GaLu3O6 (Cm) by DFT (r2SCAN) -> electron effective mass m* 0.42 m_0